DFT results

Crystal  System  Theory  Cell parameter a [Å]  Average nearest-neighbor distance ⟨dNN⟩ [Å]  Geometric thickness (center to center of the outermost atoms) [Å]  Interlayer separation d (center to center) [Å]
Ca₂In₂S₅  sheet, bilayer, parallel stacking, S above subsurface S  HSE06+D3  4.008  2.544  29.48  16.33